{"formula": "non-crystalline In-Ga oxide of metal composition In:Ga = 2:1", "case": "O atom (bonded to 2 In and 2 Ga; to 1 In and 2 Ga without the defect; 2.58 Å from the defect) at an O vacancy with one H 2.6 Å away (charge -1; as H on metal; the missing O was bonded to 3 In and 1 Ga; the metals nearest to the vacant site are In at 1.7 Å, Ga at 2.2 Å, In at 2.2 Å, Ga at 2.5 Å and Ga at 3.5 Å)", "xc": "LAK on r²SCAN geometries", "remark": "such values missed their lab check; a learned potential made the glass; metals trap two of the electrons, and in HSE06 such forms are almost never as stable as charge +1; the sign means little, as η is near 1", "C_Q(¹⁷O) [MHz]": 2.38}
{"formula": "orthorhombic (Pca2_1) HfO₂(001) ferroelectric capacitor with Mo(110) electrodes at zero bias", "case": "8 cation planes thick, bcc Mo strained to fit the film, abrupt single-domain model, polarization counted from cubic fluorite, with 1 O added for each outermost cation at its top interface, polarized away from the top interface", "xc": "TASK on r²SCAN+rVV10 geometries", "remark": "not checked against measurements", "shift in the top-electrode electron injection barrier, referenced to the stoichiometric interface [eV]": 0.51}
{"formula": "Ti(0001) (clean surface)", "case": "ordered monolayer of the carboxylic acid C13H26O2 (R-COOH → RCOO* + ½ H2, R = dodecyl), surface density 4.49 molecules per nm², 1 in each cell", "xc": "rev-vdW-DF2", "remark": "not checked against measurements; r2SCAN+rVV10's magnetism here may be an artefact", "work function of the unfunctionalized surface [eV]": 4.58}
{"formula": "amorphous In-Ga-Zn oxide (In:Ga:Zn = 1:4:1)", "case": "O atom (bonded to 2 Ga and 1 Zn; 3.79 Å from the defect) at an O vacancy (charge +2; the missing O was bonded to 1 In, 1 Ga and 1 Zn; nearest metals Ga at 2.4 Å, Zn at 2.6 Å, In at 2.6 Å, Ga at 2.8 Å and Ga at 2.9 Å)", "xc": "DFT (r2SCAN)", "remark": "such values missed their lab check; a learned potential made the glass", "C_Q(¹⁷O) [MHz]": 6.14, "EFG asymmetry parameter η": 0.39}
{"formula": "Sb-substituted 2H-MoS₂ (P63/mmc, 1% of S replaced, N_Sb = 3.7×10²⁰ cm⁻³)", "case": "layered bulk, neutral dopants in a periodic supercell, undoped r2SCAN+rVV10 lattice parameters, without SOC", "xc": "TASK on r²SCAN+rVV10 geometries", "remark": "not checked against measurements", "doped-to-undoped band velocity ratio at the Fermi surface, corrected for supercell band folding": 0.93, "Bloch spectral weight of the unfolded band at the Fermi level EF [%]": 89, "Sb band character at EF [%]": 3.0, "site-projected band weight at the Fermi surface (replaced atom, before doping) [%]": 0.3}
{"formula": "wurtzite zinc oxide", "case": "Ir(Zn), lowest-energy configuration for each charge state", "xc": "DD-r²SCAN", "remark": "not checked against measurements", "defect relaxation volume in charge state +1 at EF = E_VBM [Å^3]": 8.7, "ΔV_rel (q = +1, EF = EC) [Å^3]": 11.2, "sensitivity of the defect formation energy to biaxial tensile strain in the (001) plane, charge state +1, electron chemical potential at the VBM [meV/%]": -185, "strain derivative of the defect formation energy for uniaxial stress along [100] (tensile strain positive), charge state +1, EF at the VBM, minimum over defect orientations [meV/%]": -83, "formation energy change per unit tensile strain under [100] uniaxial stress, highest value over orientations, q = +1, EF at the valence band maximum [meV/%]": -34}
{"formula": "monoclinic gallium(III) oxide", "case": "V(Ga)–Hf(Ga) center, charge -1, spin 1/2, on the Ga site with 4 O at a mean 1.84 Å and the Ga site with 4 O at a mean 1.84 Å, about Cs symmetry, nucleus: Ga with 6 O at 1.93 to 2.11 Å, 1.99 Å from the atom with the most spin, mean of 2 alike", "xc": "hybrid DFT (HSE06)", "remark": "this charge is never the stable one; the isotropic part lacks core polarization", "isotropic hyperfine parameter a(⁶⁹Ga) [MHz]": -83.7, "axial hyperfine coupling constant b of ⁶⁹Ga (with A∥ = a + 2b) [MHz]": -0.75}
{"formula": "reaction SiCl₂N(C(CH₃)(NCH₃))(CH₃)* → SiClN(C(CH₃)(NCH₃))(CH₃)* + Cl* on Ni/Si-terminated NiSi(010) (axes b < a < c)", "xc": "harmonic transition-state theory on rev-vdW-DF2", "remark": "this method missed its lab check on barriers", "log10(kf/s⁻¹) at 200 °C": 11.7, "log10(kf/s⁻¹) at 300 °C": 11.8, "log10(kf/s⁻¹) at 400 °C": 12.0, "log10 of the reverse rate constant in s⁻¹ at 300 °C, per site at unit coverages": 8.0}
{"formula": "monoclinic hafnia", "sg": "No. 14", "case": "Si(Hf)–S(O) center, charge -1, spin 1/2, on the O site with 4 Hf at a mean 2.20 Å, about C1 symmetry, nucleus: S with 1 Si at 2.26 Å and 3 Hf at 2.46 to 2.50 Å, part of the defect, 2.26 Å from the atom with the most spin", "xc": "DD-PBE0 on HSE06 geometries", "remark": "this charge is never the stable one", "³³S nuclear quadrupole coupling constant [MHz]": -13.0, "N↑ − N↓ in the atom's Voronoi cell [electrons]": 0.142}
{"formula": "zinc-blende indium phosphide", "case": "Rh(In), net magnetization 0 μB (q = +2), 1 μB (q = +1)", "xc": "HISS", "remark": "such barriers missed their lab check, and real ones can be far lower", "Marcus barrier for electron capture in charge state +2 [eV]": 2.11, "classical activation energy for hole capture at charge +1, from the CC diagram [eV]": 0.01, "Marcus barrier for hole capture in charge state +1 [eV]": 0.01}
{"formula": "OH- and H-passivated Si(100)-2×1 (one of each per dimer, OH lining one side of the row and H the other)", "case": "O atom (in a molecule with no bond to the surface; bonded to H and C; donating an H bond to O) of intact adsorbed EtCOOH, coverage 0.85 × 10¹⁴ cm⁻²", "xc": "HSE06 ΔSCF on r²SCAN+rVV10 geometries", "remark": "the surface is metastable, as it has a lower form; at best metastable, as a reacted form is lower", "EB(O 1s) (adsorbate-free surface E_vac = 0, calibrated to one experimental line) [eV]": 538.08}
{"formula": "Y-doped GaN (P63mc, 2.78% of Ga sites substituted, 1.2×10²¹ cm⁻³)", "case": "periodic dopants in the neutral charge state, lattice vectors of the r2SCAN-relaxed undoped host, spin-orbit effects omitted", "xc": "HSE06 on r²SCAN geometries", "remark": "this method missed its lab check", "calculated ΔEg on doping (host-like band edges) [eV]": 0.086}
{"formula": "hafnon (hafnium silicate)", "case": "La(Hf)–B(Si) center, lowest-energy configuration for each charge state", "xc": "DD-r²SCAN", "remark": "not checked against measurements", "(1-/0) level relative to the valence band maximum [eV]": 2.20, "pressure coefficient of the energy separation from the VBM up to the (0/-1) level [meV/GPa]": -7, "pressure coefficient of EC − ε(0/-1) [meV/GPa]": 31}
{"formula": "the reaction N2O* → N2* + O* on Ru(0001) precovered with 2.9 PF3 per nm²", "case": "1.02 nm² cell", "xc": "optB88-vdW//rev-vdW-DF2", "remark": "not checked against measurements", "reaction energy at infinite separation of the adsorbed species [eV]": -3.00}
{"formula": "theta-aluminum oxide", "case": "V(Al), Al site, CN = 4 (O), d_avg = 1.77 Å, M = 2 μB (q = -1), 1 μB (q = -2), metastable at q = -2", "xc": "DFT (r2SCAN)", "configuration-coordinate difference ΔQ between the q = -1 and q = -2 equilibrium geometries [amu^½ Å]": 1.06, "ΔR_max between charge states -1 and -2 [angstrom]": 0.07}
{"formula": "bare (100) face of TiN", "case": "surface Ti atom (bonded to 5 N, and to Si of the adsorbate; level with the adsorbate-free surface's top heavy atom) beside the adsorbed product of the step SiH(NMe2)3 → SiH(NMe2)2* + NMe2*, coverage 0.86 × 10¹⁴ cm⁻²", "xc": "r²SCAN+rVV10", "remark": "the program warned about the relaxation's electronic state; the product may have lower forms", "shortest Ti–N bond length [angstrom]": 2.11, "largest bonded Ti–N distance [angstrom]": 2.16, "distance from surface Ti to the bonded Si atom of the adsorbate [angstrom]": 2.61}
{"formula": "boron phosphide (BP)", "sg": "No. 216", "case": "Ga_P substitutional defect at a 30° Shockley partial with P core, Burgers vector 1/6⟨112⟩, line along ⟨110⟩, glide plane (111), core structure: glide set, with its core atoms paired along the line, one defect per 12.8 Å of line", "xc": "DFT (r2SCAN)", "remark": "not checked against measurements; includes the potential of a charged line, which depends on the cell", "(-1/-2) transition level above the bulk valence band maximum for the defect at the dislocation core [eV]": 0.58}
{"formula": "one-electron, one-H⁺ reduction of the aqueous dianion [MoO₃Cl₂(H₂O)]²⁻ giving [MoOCl₂(OH)₃]²⁻", "xc": "r²SCAN-D4/SMD//B3LYP-D4 with 12 explicit outer waters", "remark": "the method's mean absolute error on like measurements is 0.30 V", "standard half-cell reduction potential versus SHE [V]": -0.24}
{"formula": "cubic SrTiO3", "sg": "Pm-3m", "case": "Sc on Sr's site", "xc": "hybrid DFT (HSE06)", "remark": "a further charge may be stable; this method missed its lab check", "highest stable charge state [e]": 1, "q_min (lowest stable charge state) [e]": 0.00}
{"formula": "W2N", "sg": "I41/amd", "case": "Si migration by the interstitial mechanism", "xc": "optB86b-vdW on r²SCAN geometries", "remark": "not checked against measurements; the host's order may not be its lowest; a lower, disordered structure isn't counted", "activation energy for migration within the (001) plane [eV]": 1.90, "migration barrier in all three dimensions [eV]": 2.53, "dissolution energy of Si at the rate-limiting saddle point (reference: bulk silicon) [eV]": 6.08}
{"formula": "wurtzite aluminum nitride", "case": "Y(Al)–Ti(Al) center, charge 0, spin 1/2, about Cs symmetry, nucleus: Ti with 4 N at 1.96 to 2.05 Å, part of the defect and with the most spin", "xc": "PBEsol on HSE06 geometries", "remark": "transition-metal guests' couplings missed their lab check; the orbital term is left out, and may be large", "A_dip(⁴⁷Ti) (A∥ = A_iso + 2A_dip) [MHz]": 11.0}
{"formula": "Cr₂O₃ (011̄2) surface, no adsorbates", "case": "reaction Cr(CH3COO)3* + 3 H* (on O) → Cr vacancy holding 3 H + Cr(CH3COO)3(g) at a top Cr atom (originally bonded to 5 O), 1.32 nm² slab cell", "xc": "ωB97M-V//r²SCAN+rVV10", "remark": "not checked against measurements; a state may be metastable; the last uptake includes an O atom's return to its site", "desorption energy of the volatile etch product [eV]": 6.45}
{"formula": "sphalerite (zinc sulphide)", "case": "Hᵢ–Cl(S) center, charge 0, C2v symmetry, local vibrational mode: the 4th highest of 4, in a phonon gap", "xc": "DFT (r2SCAN)", "remark": "its lab check passed, but had no case like this", "harmonic ν̃(³⁷Cl) − ν̃(³⁵Cl) with the defect's Cl substituted [cm⁻¹]": -4.3}
{"formula": "polar orthorhombic (Pca21) HfO₂ with Ca on 6.25% of the cation sites and compensating vacancies on 3.12% of the O sites", "case": "εxx = εyy = +2% referred to the polar phase's (001) plane, this phase's own lowest-energy orientation, one SQS realization, Hf₃₀Ca₂O₆₂", "xc": "r²SCAN+rVV10", "effective coordination of Ca atoms": 5.9, "average length of bonds to Ca [angstrom]": 2.318, "effective coordination of Hf atoms": 6.5, "average length of bonds to Hf [angstrom]": 2.130, "effective coordination of O atoms": 3.3, "average length of bonds to O [angstrom]": 2.135}